Simulation summary

Ba2CoB6O12 (R-3) / rev-vdW-DF2 / theoretical band gap: 0.00 eV
rhombohedral ordered ZnSe₀.₅Te₀.₅ (R3m) / DFT-LDA / theoretical band gap: 0.34 eV [measured: ZnSe0.5Te0.5 (alloy, F-43m): band gap 2.3 eV]
trigonal Al₃P₂As (P3m1), biaxially strained by -1.2% in the (0001) plane / revPBE / theoretical band gap: 1.28 eV
2H-SnS2 (P-3m1), at 3 GPa / GW (G0W0@PBE) / theoretical band gap: 1.67 eV [measured: SnS2 (CdI2 type, berndtite, P-3m1) at ambient pressure: band gap 2.2 eV]